Calculated properties

- (001) facet of monoclinic-phase HfO2, fluorinated to 7.6 bridging F per nm², Si atom (bonded to N and 3 C; one of 2 alike) of intact adsorbed SiMe3(NHSiMe3), coverage 0.95 per nm²: r2SCAN+rVV10 (remark: one of several forms of this termination; the surface is metastable, as it has a lower form) length of the Si–N bond 1.73 angstrom, minimum bond distance r_min(Si–C) 1.86 angstrom, max. Si-C bond distance 1.89 angstrom, height z (z = 0 at the top heavy atom of the adsorbate-free surface) 3.0 angstrom
- wurtzite AlN (space group P63mc, No. 186), (Ge_Al–Si_Al) defect complex, charge -2, Cs symmetry: HSE06 at r2SCAN's lattice shortest Si–N bond length at the defect (72-site supercell, single k-point) 1.664 angstrom